crystal  space group  theory  remark  atomic volume [Å³/atom]
TaGe  P3m1  r²SCAN  doubtful: it relaxed to a cell whose proportions differ from the given one's by over 8%  18